First-principles data

| formula | space group | case | functional | atomic volume [Å^3/atom] |
|---|---|---|---|---|
| Ni3Si4 | C2/m | -1.2% biaxial strain in the (010) plane | DFT (r2SCAN) | 12.3 |